First-principles data

Compound; Symmetry; Case; Functional; Remark; Result
4H-SiC; P63mc, no. 186; pair made of a C-on-Si antisite and P incorporated on the Si sublattice (CSi–PSi), Si_k–Si_k site pair, M(q = 0) = 1 μ_B, M(q = -1) = 0 μ_B; HSE06; "one charge is never the lowest (negative U); from an extrapolated curve; such barriers missed their lab check, and real ones can be far lower"; classical barrier to hole trapping by the defect in charge state -1, from configuration-coordinate curves 1.23 eV
monoclinic HfO2; P21/c, no. 14; pair made of Si incorporated on the Hf sublattice and Si incorporated on the Hf sublattice (SiHf–SiHf), M_tot = 1 μ_B at q = +1, M_tot = 0 μ_B at q = 0; HSE06; "the host also self-traps holes; from an extrapolated curve; such barriers missed their lab check, and real ones can be far lower"; "classical barrier to hole trapping by the defect in charge state 0, from configuration-coordinate curves 0.03 eV; non-radiative hole-capture barrier by Marcus theory, starting from charge state 0 0.05 eV"